DFT results

Calculations on B substituting for Si at the (113) twin boundary in C54 TiSi2 (substituting for Si 0.6 Å from the boundary plane, one solute atom per 0.72 nm², with a the shortest axis and c the longest) with DFT (r2SCAN) (remark: not checked against measurements; the solute relaxes over 1 Å off that site) yield an E_seg relative to a substitutional site in bulk TiSi2 (negative if bound) of -1.33 eV.